With r2SCAN+rVV10, we obtain for a film of cubic iron (110) on tetragonal hafnium oxide (101), fit 3 a smallest cross-interface atomic separation of 2.02 Å and an interface dipole of 0.899 eV.
Calculations on a film of orthorhombic scandium digermanide (010) on cubic copper (100) with r2SCAN+rVV10 yield a work of separation (WoS) of 2.98 J/m^2, a smallest cross-interface atomic separation of 2.40 Å and a ΔΦ (ScGe₂ relative to Cu) of 0.574 eV.